Q: What does LDA give for a neutral native Se interstitial (Se_{i}) in MoWSe4 [P-6m2, No. 187] (24-atom simulation cell)?
A: The calculated gap between filled and empty levels is 0.000 eV.

Q: What does PBE+D3(BJ) give for a Cl atom occupying a Se lattice site (ClSe) (site 3 of 4) in ZrHf3Se8 [P-3m1, No. 164] (1 in every 24 substituted)?
A: The calculated gap between filled and empty levels is 0.000 eV.